Formula & Space group & Method & Result \\
\hline
GaAgSr2 & #123 & DFT-r2SCAN & unscreened plasma energy of free electrons 4.51 eV; least unscreened plasma energy over polarisations 4.27 eV; lowest plasmon 8.16 eV; plasmonic quality −ε1/ε2 at 633 nm 0.50; sunlight absorbed by an opaque piece 34 %; daylight through a 10 nm film 43 % \\
PdIrBaGe2 & #119 & DFT-r2SCAN & elastic constant (C11) 121 GPa; elastic constant (C12) 37.7 GPa; elastic constant (C13) 56.9 GPa; elastic constant (C33) 70.4 GPa; elastic constant (C44) 36.0 GPa; elastic constant (C66) 40.4 GPa \\